compound	symmetry	system	method	remark	formation energy [eV]
Nb₃Mn₈Ir intermetallic	P3m1	neutral Nb-site vacancy (next to 1 Ir, 12 Mn and 3 Nb), 36-atom cell, chemical potentials of the pure elements	SOGGA	doubtful: it includes the strain energy of another functional's geometry	4.32
Au5Cu7	C2/m	neutral Cu vacancy (site 1 of 4), 36-atom cell, Cu-rich	r2SCAN	-	0.64
lanthanum yttrium antimonide La₅Y₃Sb₈	R3̄m	neutral La-site vacancy (site 3 of 3), 32-atom cell, chemical potentials of the pure elements	vdW-DF3-opt2	doubtful: it includes the strain energy of another functional's geometry	5.51
W₃TaSSe₇	Cm	neutral Se-site vacancy (site 3 of 7), 24-atom cell, chemical potentials of the pure elements	rVV10	-	2.33